Computed values

## (1 0 0)-oriented LaCoNiP2 surface (I-4m2, tetragonal), 7.6 Å thick film
r2SCAN+rVV10 results
work function: 4.0 eV

## (10-10)-oriented Y3AuAl3Si2 surface (P-62m, hexagonal), 17.9 Å thick film
PBEsol results
work function: 2.9 eV

## (1 0 0)-oriented LaCo2AsN surface (Cmcm, orthorhombic), 5.6 Å thick film
HSEsol results
remark: doubtful: this k-mesh is coarse for a metal
work function: 3.8 eV

## Ag3CuAl2, film with its surfaces parallel to the (110) planes, ≈9-Å-thick layer with the outermost Ag substituted by Au, indices in the ordered crystal's lattice basis
BEEF-vdW results
work function: 4.7 eV

## (10-10)-oriented LuIrAl surface (P-62m, hexagonal), 12.0 Å thick film
HSE06 results
work function: 3.1 eV

## SrPtCuAs2 (P4/nmm), (100) surface, 6.5 Å film
PBEsol results
work function: 4.1 eV

## (1 0 0)-oriented PdAu2Sn6 surface (C2/m, monoclinic), 10.1 Å thick film
PBEsol results
work function: 4.4 eV

## (1 0 0)-oriented CaRh2GaSi surface (P4/nmm, tetragonal), 6.2 Å thick film
r2SCAN results
work function: 4.2 eV

## AuAg (Pmma), (100) surface, 11.9 Å film
PBEsol results
work function: 5.0 eV

## (1 1 0)-oriented Sr2Ca2Mg surface (I4/mmm, tetragonal), 11.7 Å thick film
optB88-vdW results
work function: 2.7 eV

## Mg5Rh6Bi, film with its surfaces parallel to the (010) planes, thickness ≈ 13 Å, indexed as {110} in the underlying cubic cell, Cd substituted for the outermost Mg
HSE06 results
work function: 4.5 eV

## Hf3ZrC4 (P4/mmm), (110) surface, 11.6 Å film
r2SCAN+rVV10+SOC results
work function: 4.2 eV

## TaRu3, (0001) film, about 9 Å thick, with Rh for the outermost Ru
LDA results
work function: 4.8 eV

## (1 0 1)-oriented ZrCo2Ni4 surface (I4/mmm, tetragonal), 11.0 Å thick film
HISS results
remark: doubtful
work function: 4.2 eV

## Ta2Nb5, film with its surfaces parallel to the (0001) planes, thickness ≈ 13 Å, indexed as {111} in the underlying cubic cell, V substituted for the outermost Ta
HISS results
remark: doubtful: the result may owe much to the strain of another method's geometry
work function: 4.1 eV

## (1 1 0)-oriented Ni4ZnAl3 surface (P4/mmm, tetragonal), 8.1 Å thick film
HSE12 results
work function: 4.9 eV

## (11-20)-oriented Co3AgCu2 surface (P3m1, trigonal), 7.7 Å thick film
PBEsol results
work function: 4.4 eV

## (1 1 0)-oriented CsCl-type SmTl surface, 11.0 Å thick film
PBEsol results
remark: doubtful: the cells may differ in a second way, such as a distortion that only some of them made, so their differences needn't come from the stated change
work function: 3.1 eV

## (0 0 1)-oriented FeZn2 surface (Cmcm, orthorhombic), 10.5 Å thick film
PBEsol results
work function: 4.7 eV

## (1 1 0)-oriented Ca5Ag surface (P4/mmm, tetragonal), 10.7 Å thick film
HSE06 results
work function: 2.8 eV

## (0 0 1)-oriented CaCu2In surface (Pmma, orthorhombic), 7.2 Å thick film
HSE06 results
work function: 3.7 eV

## (1 0 1)-oriented Ti5Sb3 surface (I4/mcm, tetragonal), 12.0 Å thick film
HSE06 results
work function: 4.0 eV

## Au5Cu (Amm2), (010) surface, 4.3 Å film
r2SCAN results
work function: 5.1 eV

## (1 0 0)-oriented Nb2Rh surface (I4/mcm, tetragonal), 6.2 Å thick film
r2SCAN+SOC results
work function: 3.7 eV

## (1 1 0)-oriented Nb8Ni surface (I4/mmm, tetragonal), 20.3 Å thick film
r2SCAN results
work function: 4.7 eV

## (1 1 0)-oriented LaYAg2 surface (Fm-3m, cubic), 7.8 Å thick film
PBEsol results
work function: 3.1 eV

## Ge2SbTe4 (C2/m), (110) surface, 3.9 Å film
PBEsol results
work function: 4.7 eV

## (11-20)-oriented Zr4GeC2S surface (P-6m2, hexagonal), 8.4 Å thick film
rMS-RPBEl results
work function: 2.9 eV

## (0 1 0)-oriented MgIn2 surface (Cm, monoclinic), 5.0 Å thick film
WC results
work function: 3.7 eV

## NiCu4Al2 (Cm), (010) surface, 5.4 Å film
PBEsol results
work function: 4.5 eV

## (1 1 0)-oriented ZrAu2 surface (I4/mmm, tetragonal), 12.5 Å thick film
PBEsol results
work function: 4.4 eV

## (11-20)-oriented SrHfB2C2 surface (P-3m1, trigonal), 8.9 Å thick film
LDA results
work function: 2.3 eV